{"compound": "InScY6N8", "space_group": "No. 10", "method": "r2SCAN", "mean electron effective mass [m_e]": 0.28}
{"compound": "SnAg4Au4", "space_group": "No. 139", "method": "MACE-MPA-0 (machine-learned potential)", "bulk modulus [GPa]": 91}